DFT results

Ba4Nb3O10 (space group I4/mmm, No. 139) was studied in DFT (r2SCAN), where its Ba 5p PDOS per atom integrated over occupied states equals 5.9, its DOS-weighted average of E − EF over occupied Ba 5p states equals -14.19 eV, its Nb 4d PDOS per atom integrated over occupied states equals 2.9, its DOS-weighted average of E − EF over occupied Nb 4d states equals -5.19 eV, its O 2p PDOS per atom integrated over occupied states equals 5.0 and its DOS-weighted average of E − EF over occupied O 2p states equals -5.63 eV.
Within r2SCAN+rVV10, C7H7IO2 (space group P21, No. 4) is found to have a Pugh's ratio B/G of 1.89, a speed of longitudinal sound waves of 2.81 km/s, a shear-wave speed cs of 1.57 km/s, an average speed of sound of 1.74 km/s, a Debye temperature (ΘD) of 235 K and a κ_min of 0.68 W m-1 K-1.
BaMgAuZn2 (space group Imm2) was studied in DFT (r2SCAN), where its Ba 5p PDOS per atom integrated over occupied states equals 6.0, its DOS-weighted average of E − EF over occupied Ba 5p states equals -13.76 eV, its Au 5d PDOS per atom integrated over occupied states equals 9.8, its DOS-weighted average of E − EF over occupied Au 5d states equals -4.86 eV, its Zn 3d PDOS per atom integrated over occupied states equals 10 and its DOS-weighted average of E − EF over occupied Zn 3d states equals -7.39 eV.
HgC12N6H8Cl2 (space group P-1) was studied in r2SCAN+rVV10, where its zz component of the Cl electric-field-gradient tensor in its principal axis system equals 18.1 ×10²¹ V/m², its (Vxx − Vyy)/Vzz at the Cl site equals 0.09, its Cl NQCC (absolute value) equals 35.7 MHz and its highest Cl NQR frequency equals 17.9 MHz.